| Crystal | Space group | Case | Method | Remark | Surface energy [J/m2] |
|---|---|---|---|---|---|
| MgHg4STe4 | I-4m2 | (100) surface, 6.8 Å film | r²SCAN+D3(BJ)-ATM | - | 0.3 |
| L10 CoNi | - | (110) face, film thickness 3.4 Å | DFT-LDA | doubtful: it includes the strain energy of another functional's geometry | 2.9 |
| Sc<sub>3</sub>IrGa<sub>2</sub>Al<sub>3</sub> | P-62m | (10-10) face, film thickness 5.7 Å | DFT (PBEsol) | - | 1.8 |
| MoPt<sub>4</sub> | I4/mmm | (110) face, film thickness 7.7 Å | DFT (PBEsol) | - | 2.5 |
| UV2O6 | P-31m | (11-20) surface, 9.9 Å film | PET-OMat-S (machine-learned potential) | - | 1.1 |
| MgLa<sub>2</sub>Co<sub>2</sub> | P4/mbm | (101) face, film thickness 8.7 Å | DFT (PBEsol) | - | 0.7 |
| FeIr<sub>2</sub>Ni<sub>8</sub> | C2/m | (100) face, film thickness 12.3 Å | DFT (PBEsol) | - | 3.2 |
| Mg3ZnIn | C2/m | (110) surface, 8.1 Å film | SCAN+rVV10 | doubtful: it includes the strain energy of another functional's geometry | 0.9 |
| LiN<sub>3</sub> | R-3m | (11-20) face, film thickness 4.9 Å | sX-LDA | doubtful: it includes the strain energy of another functional's geometry | 0.3 |
| ordered GaP<sub>0.5</sub>As<sub>0.5</sub> | P2<sub>1</sub>/m | (010) face, film thickness 17.6 Å | PET-OMAD-S (machine-learned potential) | - | 0.8 |
| CaWF<sub>6</sub> | Fm-3m | (001) face, film thickness 12.6 Å | DFT (PBEsol) | - | 0.3 |
| HfCoSi<sub>3</sub> | Cmmm | (100) face, film thickness 5.7 Å | HSE06 hybrid DFT | doubtful: it includes the strain energy of another functional's geometry | 2.1 |
| Fe<sub>2</sub>Co<sub>3</sub>Ni<sub>4</sub> | C2/m | (001) face, film thickness 10.5 Å | HSE06 hybrid DFT | doubtful: it includes the strain energy of another functional's geometry | 2.1 |
| TaNb<sub>2</sub>Ge<sub>2</sub> | P4/mbm | (100) face, film thickness 6.8 Å | HSEsol | doubtful: it includes the strain energy of another functional's geometry | 2.6 |
| CrRu<sub>5</sub> | Cm | (010) face, film thickness 4.0 Å | HSE06 hybrid DFT | doubtful: it includes the strain energy of another functional's geometry | 3.3 |
| Ti<sub>4</sub>CO<sub>5</sub> | C2/m | (100) face, film thickness 18.3 Å | HISS | doubtful: it includes the strain energy of another functional's geometry | 0.8 |